First-principles data

According to r2SCAN+rVV10, trigonal ZrZn2S4 (P-31m) has a net moment of 0.0 μB/atom.